Calculated properties

crystal, symmetry, system, theory, computed energy band gap [eV]
trigonal ordered ZnS₀.₂₅Se₀.₇₅, P3m1, at 3 GPa, DD-RSH-CAM, 3.2
hexagonal intermetallic Au₃Ni, P6₃/mmc, -, hybrid DFT (HSE06), 0.0